formula	space group	method	remark	calculated energy band gap [eV]
Mn₂CoO₆	P-31m, trigonal	HSE06	-	2.61
Cs3CaGe2Br9	P-3m1	HSE06	-	2.80
UCl₃·7H₂O	P-1, triclinic	HSE06	-	2.79
AlYBa₂S₅	Cmc2₁, orthorhombic	HSE06	-	3.02
La2OSBr2	Pmc21	HSE06	-	3.58
Mn₃IBr₇	Cm, monoclinic	HSE06	-	0.00
MoV₂Ti₂	C2/m, monoclinic	r2SCAN	-	0.00
Sn₂PdIrLa	P4/nmm, tetragonal	HSE06	-	0.00
Ho₂PrK₃Te₆	C2/m, monoclinic	r2SCAN+rVV10	4f levels left out	1.54
Fe₄WGe	Imma, orthorhombic	HSE06	-	0.00
PuBiK₂O₆	Fm-3m, cubic	HSE06	-	1.93
LaCsO₂	R-3m, rhombohedral	HSE06	-	3.98